According to CCSD(T)//ωB97X-D3(BJ), the dissociative attachment of a free electron to RuH<sub>2</sub>Cl<sub>2</sub> (gas phase, products RuH<sub>2</sub>Cl⁻ and Cl) (remark: not checked against measurements) has a thermochemical threshold energy at 0 K of 1.38 eV.
According to r2SCAN+rVV10, the reaction SiCl3CH3(g) → SiCl2CH3* + Cl* (dissociative adsorption; SiCl2CH3 goes to the C atom and Cl to the Si atom) at an atom of a step's edge and the lower terrace's nearest (bare Si and bare C) on stepped (000-1) surface of 4H-SiC (bilayer step height), all other surface sites capped by H (2.62 nm² slab cell) has a length of the new Si-C bond in the product of 2.13 Å and a length of the new Cl-Si bond in the product of 2.09 Å.
According to B2GP-PLYP-D3(BJ)//ωB97X-D3(BJ), the gas-phase dissociative ionization e⁻ + GaMe(vinyl) → GaMe⁺ + C2H3 + 2 e⁻ (remark: not checked against measurements) has a thermochemical threshold energy at 0 K of 9.56 eV.
According to r2SCAN+rVV10, the reaction O-H* + MoOF4 → O-MoOF3* + HF on disordered RuO2 layer on Ru(0001), with 3.8 OH per nm² (a model of ruthenium's native oxide) (1.57 nm² cell) (remark: not checked against measurements; one patch of a glass that a learned potential made) has a reaction energy (from the separated reactants to the adsorbed products) of -1.25 eV, a reaction energy (from the separated reactants to the separated products) of -0.78 eV, a reaction energy (from the separated reactants to the separated products, with the surface annealed) of -1.04 eV and a desorption energy of the gaseous product of 0.47 eV.
At the CCSD(T)//ωB97X-D3(BJ) level, the gas-phase EI fragmentation pathway P(NH<sub>2</sub>)<sub>2</sub> + e⁻ → [P(NH<sub>2</sub>)]⁺ + NH<sub>2</sub> + 2e⁻ (remark: not checked against measurements) shows a thermochemical threshold energy at 0 K of 10.74 eV.
According to r2SCAN, interstitial H near the interface of HfO<sub>2</sub>/SiO<sub>2</sub> on Si(110) (0.1 Å into the amorphous SiO2 from interface 3, the second interface of SiO2 with HfO2, bonded to 1 O at charge +1, bonded to 2 Hf at charge -1) (remark: one site in one model; the same calculation in HSE06 missed its lab check) has a transition level above valence band of Si (+1/-1) of 0.74 eV.
At the LDA on r2SCAN geometries level, slip by 1/2[110] on (001) in InSb in F-43m (between atomic planes 1.64 Å apart) (remark: not checked against measurements) shows a unstable stacking fault energy (relaxed only along the normal) of 1049 mJ/m².
At the DD-r2SCAN level, an oxygen divacancy (V<sub>O</sub>–V<sub>O</sub>) in hafnium(IV) oxide in Pca2<sub>1</sub>, No. 29 (most stable geometry for each charge state) (remark: the pair may not be bound; a doubtful electronic state; not checked against measurements) shows a relaxation volume (charge +2, Fermi level at the valence band top) of -0.7 Å³, a relaxation volume (charge +2, Fermi level at the conduction band bottom) of 2.9 Å³, a slope of the formation energy with tensile biaxial strain in the (001) plane (charge +2, Fermi level at the valence band top) of -11 meV/% and a slope of the formation energy with tensile strain under uniaxial stress along [100] (charge +2, Fermi level at the valence band top) of -13 meV/%.
At the LC-ωPBE-D3(BJ)/SMD//B3LYP-D4 level, the aqueous cleavage of the Si-O bond of Si(OSiH3)(OH)2-OSiH3 (a cluster model of SiO2) by water (helped by H3PO4) (3 further explicit waters, etchant at 1 mol/L, associative path) (remark: this method missed its lab check; the change with temperature is unreliable) shows a log10 of the Eyring rate per bond in s⁻¹ (80 °C, 1 mol/L of etchant) of -1.4 and a log10 of the Eyring rate per bond in s⁻¹ (160 °C, 1 mol/L of etchant) of -1.1.
According to r2SCAN+rVV10, the reaction Mg(C5H5)2(g) + NH2* → NH(MgC5H5)* + C5H6(g) (exchange with a surface group; the two bonds swap partners) at a surface Ga atom on otherwise clean In<sub>0.25</sub>Ga<sub>0.75</sub>N(10-10) surface (H bonded to a neighbouring N, A = 1.39 nm² per cell) (remark: one random arrangement of the alloy) has a length of the new Mg-N bond in the product of 2.03 Å.
At the optB88-vdW//r2SCAN+rVV10 level, the reaction MoCl5 → MoCl4* + Cl* at a full inhibitor layer of methanethiol (bound by MeSH → CH3S* + ½ H2; 6.2 per nm²), less one molecule per cell, on bare TiN(100) (1.78 nm² cell) (remark: not checked against measurements; the top may be a constrained point on the way into the layer) shows a transition-state energy (relative to the separated reactants) of -1.28 eV and a shift of the transition-state energy by the inhibitor (inhibited less uninhibited surface, each at its best site) of 3.79 eV.
According to HISS, O_i near the SiO<sub>2</sub>/Si<sub>3</sub>N<sub>4</sub> interface (host a-SiO<sub>2</sub>, depth from interface 1: 5.5 Å, bonded neighbors: 2 Si at q = 0, 2 Si at q = -2) (remark: one site in one model; a metastable level in HSE06; not converged with the cell's size; its depth differs with its charge; the same calculation in HSE06 missed its lab check) has a transition level above valence band of amorphous Si3N4 (-1/-2) of 2.30 eV.
According to LC-ωPBE-D3(BJ)/SMD//B3LYP-D4, the aqueous cleavage of the Si-N bond of Si(OH)2-NH in the ring Si(OH)2NH(SiH2NH) (a cluster model of silicon nitride) by HF with H3O⁺ (3 further explicit waters, etchant at 1 mol/L, its parts already together, associative path) (remark: this method missed its lab check; in ωB97M-V/SMD it lies below a neighboring minimum, so is no barrier from that side) has a Gibbs energy of the first transition state relative to the separated reactants (Si-F forms and 2 H transfers, 25 °C) of -3.3 kJ/mol.
According to PBEsol, randomly placed Si atoms on Ta sites in TaC in Fm-3m (2.9 per 100 lattice sites, or 6% of the Ta sites) has a density of 14.1 g/cm³ and a volume change from the perfect crystal with as many sites (uncertain by 0.5 points or more) of -0.9 %.
According to RPBE//rev-vdW-DF2, the SiHCl<sub>3</sub>/HfSi(210) adsorption system (Si-terminated surface, crystal axes chosen so that b < c < a) (remark: the same calculation in rev-vdW-DF2 missed its lab check on binding energies; some starts fell apart, so it may be short-lived) has a harmonic free energy of adsorption at 10 Pa (200 °C) of 0.72 eV, a harmonic free energy of adsorption at 10 Pa (300 °C) of 0.97 eV and a harmonic free energy of adsorption at 10 Pa (400 °C) of 1.22 eV.
At the r2SCAN+rVV10 level, the reaction B-O + NH3 → B-NH2 + H-O of one molecule with one B-O bond in borophosphosilicate glass (BPSG) with 3 B and 2 P atoms per 14 Si atoms (Si<sub>28</sub>B<sub>6</sub>P<sub>4</sub>O<sub>75</sub> cell) (for one 1.38 Å B–O bond chosen for a low-energy transition state, attacked B bonded to 3 O, leaving O bonded to 1 B and 1 P with a bond angle of 140°) (remark: this method missed its lab check on reaction energies; the glass is a bond-switching model; other bonds change too) shows a free energy of reaction (each gas at 1 bar, 25 °C) of 0.43 eV, a free energy of reaction (each gas at 1 bar, 400 °C) of 1.04 eV and a free energy of reaction (each gas at 1 bar, 900 °C) of 1.80 eV.